DFT results

- Na3MgSbS (space group P4/nmm): r2SCAN+rVV10 density 2.68 g/cm³, energy above competing phases 19 meV/atom, cohesive energy 2.79 eV/atom
- Sr₂Au₃TaO₆ (space group P6₃22): DFT-r2SCAN density 8.51 g/cm³, energy above competing phases 108 meV/atom, cohesive energy 5.29 eV/atom
- Ba₂ScAlSiO₇ (space group P2₁/m): DFT-r2SCAN density 4.63 g/cm³, cohesive energy 6.38 eV/atom
- AcPd₂Ge₂ (space group I4/mmm): DFT-r2SCAN density 9.47 g/cm³, energy above competing phases -40 meV/atom, cohesive energy 4.74 eV/atom, states at Fermi level 0.52 per eV per atom
- Ba₃Ni₂F₁₄ (space group C2/m): r2SCAN+U density 4.83 g/cm³, energy above competing phases 10 meV/atom
- In4Si3O8 (space group C2): DFT-r2SCAN density 4.37 g/cm³, energy above competing phases 144 meV/atom, cohesive energy 5.18 eV/atom
- TbRu₂Ge₂ (space group I4/mmm): DFT-r2SCAN density 9.52 g/cm³, energy above competing phases -88 meV/atom, states at Fermi level 0.44 per eV per atom
- PtSbS (space group P2₁3): r2SCAN+rVV10 density 9.64 g/cm³, energy above competing phases 21 meV/atom, cohesive energy 4.46 eV/atom, states at Fermi level 0.41 per eV per atom
- thorium nitride fluoride (space group F4̄3m): DFT-r2SCAN density 9.56 g/cm³, cohesive energy 6.91 eV/atom
- GeVSe (space group P4/nmm): DFT-r2SCAN density 6.68 g/cm³, cohesive energy 4.10 eV/atom, states at Fermi level 0.161 per eV per atom
- KLi2(OH)3 (space group P21/m): r2SCAN+rVV10 density 2.09 g/cm³, energy above competing phases -30 meV/atom, cohesive energy 3.82 eV/atom
- RaYbSbH (space group P4/nmm): r2SCAN+rVV10 density 7.82 g/cm³, energy above competing phases 34 meV/atom, cohesive energy 3.24 eV/atom
- RbBr2F (space group P-6m2): DFT-r2SCAN density 3.09 g/cm³, energy above competing phases 25 meV/atom
- CsBa₂PtAu₂ (space group Cmcm): DFT-PBE density 7.85 g/cm³, energy above competing phases 66 meV/atom, cohesive energy 3.27 eV/atom, states at Fermi level 0.47 per eV per atom
- Ba2Sr2Cu13 (space group P6/mmm): DFT-PBE density 5.32 g/cm³, cohesive energy 3.12 eV/atom, states at Fermi level 0.48 per eV per atom
- Cs₂BiCl₄F (space group P4/mmm): r2SCAN+rVV10 density 3.83 g/cm³, cohesive energy 3.34 eV/atom